DFT results

Sn2Hg6Se6TeS (Imm2, No. 44) by BLYP → electronic DOS in a window of about ±0.4 eV centered on the Fermi energy 0.283 states/eV per atom